Simulation summary

gallium(II) sulfide (0001) (P6₃/mmc)/lead telluride (100) (Fm3̄m), coincidence cell 2 by r2SCAN+rVV10 → work of separation W_sep 0.283 J m⁻², minimum atom–atom distance between film and substrate 3.75 Å, interface dipole 0.0202 eV